First-principles data

CaSb<sub>4</sub>Y<sub>3</sub> (space group P2/c, monoclinic) | r²SCAN+rVV10 | free-carrier plasma frequency: 2.73 eV | rms band velocity at the Fermi level: 5.16 ×10⁵ m/s | product of resistivity and mean free path: 37.1 ×10⁻¹⁶ Ω m² | ω<sub>p</sub>,min: 2.38 eV | maximum plasma frequency: 2.98 eV | ρ<sub>0λ</sub> along the best axis: 31.5 ×10⁻¹⁶ Ω m²
NbRu3 (space group I4/mmm) | r2SCAN | worst-axis ρ<sub>0λ</sub>: 5.83 ×10⁻¹⁶ Ω m²